Simulation summary

Calculations on Zr$_2$FeNi$_3$ (space group R$\bar{3}$m) with r2SCAN yield an E$_{form}$ of -0.30 eV per atom.

Calculations on LiMn3CuP3 (space group Pmn21) with r2SCAN yield an E$_{form}$ of -0.51 eV per atom.